DFT results

compound; case; method; remark; mean ICOHP for Br-Si pairs where the added Br binds to 1 Si [eV]; avg. Br-Si bond order from ICOBI, added Br on 1 Si
pristine (2×2) adatom–rest-atom Si(111) slab after HBr adsorption at 7.8 per nm²; lateral cell area of 1.53 nm²; r2SCAN+rVV10; "a rebuilt layer, which a real surface needn't reach; from a provisional projection"; -6.37; 0.91